Simulation summary

At the G0W0@r2SCAN + r2SCAN+rVV10 relaxation energies level, a Ta interstitial (Ta_i) in h-boron nitride (remark: a lower state may be missing; spin-orbit coupling matters here, and is left out; less sure for a partly filled d or f shell; the host's gap may be too narrow; not converged with the cell's size; not checked against measurements) shows an acceptor level (0/-) above Ev of 5.05 eV.
According to DD-RSH-CAM, Na incorporated on the Zn sublattice (Na_Zn) in indium gallium zinc oxide (R3m) (remark: a lower state may be missing; the host's gap may be too wide; this method missed its lab check) has an acceptor level (0/-) above Ev of 1.97 eV and an acceptor level (0/-) below Ec of 2.50 eV.